formula & space group & case & theory & maximum distance from Pd to its first-shell neighbors [Å] \\
\hline
LiAg3Pd2H4 & #38 & +1% axial strain in the [100] direction & r²SCAN & 1.701 \\